Simulation summary

Q: What does non-spin-polarized r2SCAN+rVV10//rev-vdW-DF2 in VASP give for the decomposition of surface-bound CCCHCO to surface-bound CCHCC and oxygen adatom on Ir(100) (remark: the same calculation in rev-vdW-DF2 missed its lab check; these minima needn't be the lowest)?
A: The forward E$_b$ with the local minimum just ahead of the TS on the path as initial state is 0.798 eV and the reverse activation barrier from the local minimum immediately after the transition state is 0.717 eV.

Task: estimate the non-spin-polarized r2SCAN+rVV10//rev-vdW-DF2 in VASP result for the reaction AlH(CH3)* → AlH* + CH3* on RuAl(110) (remark: the same calculation in rev-vdW-DF2 missed its lab check; these minima needn't be the lowest).
Answer: forward E$_b$ with the local minimum just ahead of the TS on the path as initial state 1.554 eV and reverse activation barrier from the local minimum immediately after the transition state 0.956 eV